First-principles data

InGaZnO4 (R3m) with Be on 25% of the Zn sites (3.1×10²¹ cm⁻³), crystal with Ga and Zn in separate layers, periodic array of neutral dopants, at the undoped r2SCAN lattice, no spin-orbit coupling by r2SCAN (remark: not checked against measurements) -> M_rms·V_cell for dopant scattering of electrons (q = 1.12 Å⁻¹, states 2.69 eV from E_c) 18 eV Å³
indium phosphide (InP), Cr interstitial defect by HSE06 (remark: a lower state may be missing; a further charge may be stable; this method missed its lab check) -> lower end of the stable charge-state range 0.00 e
hydroxylated monoclinic ZrO2(-111), with 4.5 bridging OH per nm², trimethoxy(propyl)silane adsorbed, 1.33 nm² cell by transition-state theory on r2SCAN+rVV10 (remark: not checked against measurements; includes a rearrangement of the surface) -> Arrhenius activation energy of molecular desorption at 250 °C 2.16 eV, log10(A_des / s⁻¹) for molecular desorption at 250 °C 23.6, log10 of the rate coefficient for molecular desorption in s⁻¹ at 150 °C -2.1, log10 of the rate coefficient for molecular desorption in s⁻¹ at 250 °C 2.8, log10 of the rate coefficient for molecular desorption in s⁻¹ at 350 °C 6.1, log10 of the rate coefficient for molecular desorption in s⁻¹ at 450 °C 8.5
orthorhombic antimony selenide [Pnma], Si-on-Sb substitution, 4c Wyckoff site, 5 Se neighbors, mean distance 2.84 Å by DD-RSH-CAM -> shortest Si–Se separation, defect charge +1 2.25 Å, off-center displacement of Si (charge state +1) 1.01 Å, shortest Si–Se separation, defect charge -1 2.41 Å, off-center displacement of Si (charge state -1) 0.10 Å
a Ga vacancy near the interface of Al2O3 on GaN(0001), 6.1 Å into the GaN from interface 1, the Ga face, (0001), of GaN against Al2O3, at a site bonded to 4 N by r2SCAN (remark: one site in one model; one charge is only metastable; the defect moves or rebonds away from this site; not converged with the cell's size; the same calculation in HSE06 missed its lab check) -> trap energy E_T − E_V for the +4/+3 transition, with respect to the GaN valence band -0.34 eV
amorphous In-Ga-Zn oxide (In:Ga:Zn = 2:1:1), nearest metal to an H on metal at an O vacancy holding one H (charge -1; with two electrons trapped on metals) by LAK ΔSCF on r2SCAN geometries (remark: not checked against measurements; a learned potential made the glass; most sites may ionize in a larger cell; some sites include a lasting rearrangement of the glass; most sites are probably less stable than at charge +1) -> dispersion (1 s.d.) of indium 3d core-level shifts among the 4 such sites occupied by indium 0.21 eV, dispersion (1 s.d.) of zinc 2p core-level shifts among the 6 such sites occupied by zinc 0.17 eV
the gas-phase dissociative electron attachment e⁻ + BiI2 → BiI + I⁻ by PBE0-D3(BJ)//ωB97X-D3(BJ) (remark: not checked against measurements) -> minimum energy thermochemically required for the reaction at 0 K -1.17 eV
aqueous acid attack by H3O⁺ on cluster-modeled GaP (GaCl2(H2O)-PH2) with hydrolytic Ga-P bond rupture, hydrolytic pathway, 1 M etchant, 3 added explicit waters by ωB97M-V/C-PCM//B3LYP-D4 (remark: this method missed its lab check; the change with temperature is unreliable; the metal has fewer neighbors than in many solids, so may react far more easily than its film; the metal may hold too few waters; ωB97M-V's barriers on metals are below measured ones) -> base-10 logarithm of the per-bond Eyring rate in s⁻¹ at 80 °C and an etchant concentration of 1 mol L⁻¹ 2.7, base-10 logarithm of the per-bond Eyring rate in s⁻¹ at 160 °C and an etchant concentration of 1 mol L⁻¹ 2.6
orthorhombic Hf0.5Zr0.5O2(100) on amorphous Al2O3, mean line of the regular Al atoms inside the amorphous Al2O3 in a stack by r2SCAN ΔSCF on HSE06 geometries (remark: one small model of the interface; the alloy is an ordered stand-in) -> core-level Al 2p binding energy (from the valence band maximum of orthorhombic Hf0.5Zr0.5O2, calibrated to one measured line) 72.26 eV
gas-phase dissociation Ir(C5Me5)⁺ → Ir⁺ + C5Me5 by ωB97M-V//ωB97X-D3(BJ) (remark: not checked against measurements; a ground state's spin is unsure) -> E_diss at 0 K 6.18 eV
WOF4 [I4] by r2SCAN+rVV10//rev-vdW-DF2 (remark: not checked against measurements; has imaginary modes) -> harmonic-phonon ΔH_f at 298 K relative to W(s), O2(g) at 1 bar and F2(g) at 1 bar -2.793 eV/atom
germanium (Ge), Bi-vacancy complex, N↑ − N↓ equivalent to 1 μB at q = -2 and 0 μB at q = -3 by HISS (remark: such values missed their lab check) -> vertical emission energy for radiative electron capture at charge state -2 0.22 eV, E_opt (vertical), electron photoionization to the conduction band from charge -3 0.39 eV, vertical luminescence energy for valence-band hole capture, initial defect charge -3 0.67 eV, E_abs for hole photoemission to the valence band from q = -2 (vertical) 0.84 eV
C [Fd-3m], V on C's site, charge -1, 2 unpaired electrons by PBEsol (remark: from a small supercell, whose images affect the defect strongly) -> onsite force constant Φ_ii of the vanadium atom along any direction 36.4 eV/Å²
gas-phase dissociation C4F10⁻ (much stretched) → n-C4F9 + F⁻, parent molecule: decafluorobutane by ωB97M-V//ωB97X-D3(BJ) (remark: not checked against measurements) -> E_diss at 0 K 2.01 eV
V_O near the HfO2/GaN(0001) interface, GaN(0001)/a-HfO2, Ga face, interface 1, 2.5 Å into a-HfO2, site coordinated by 3 Hf, Fermi energy at the GaN valence-band edge, vs. O2 molecules by r2SCAN (remark: one site in one model; not checked against measurements) -> formation energy of the defect with charge q = +1 2.57 eV
cubic indium oxide, Au-on-In substitution, lattice site of multiplicity 8 and Wyckoff letter a, bonded to 6 O, bond lengths averaging 2.18 Å by DD-RSH-CAM (remark: this charge state isn't settled) -> shortest Au–O separation, defect charge -1 2.21 Å, off-center displacement of Au (charge state -1) 0.00 Å